First-principles data

- ordered Ga0.4Al0.6As (R3m): PET-MAD-S 1.6+D3(BJ) (machine-learned potential) compression modulus 69 GPa
- Co3Mn(111) (Pm-3m), 7.9 Å slab: optB86b-vdW (remark: doubtful) mean density of states in a window of roughly ±0.2 eV centred on E_F 1.862 states/eV per atom
- BiO4P(001) (Cmcm), 3.6 Å slab: HSE06@PBE EA 3.58 eV
- In2O3(010) (Pbcn), 8.3 Å slab: PBE0@PBE calculated bandgap 2.36 eV; vs experiment: bulk In2O3 (phase not stated): optical gap 3.7 eV (direct)